Computed values

At the LAK ΔSCF on r2SCAN geometries level, an In atom (neighbours O at 2.09, 2.10, 2.12, 2.16 and 2.22 Å; nearest metal Zn at 3.12 Å; 2.29 Å from the defect) at an O vacancy (charge +2; the missing O was bonded to 4 In; nearest metals In at 2.3 Å, In at 2.3 Å, In at 2.5 Å, In at 2.6 Å and Ga at 3.7 Å) in In-Ga-Zn oxide (amorphous, 4:1:1 metal atomic ratio) (remark: not checked against measurements; a learned potential made the glass; without the cell's charged background, about 0.2 eV higher per unit of positive charge) shows a core-level In 3d binding-energy shift (relative to its element's mean in the defect-free film) of 0.44 eV.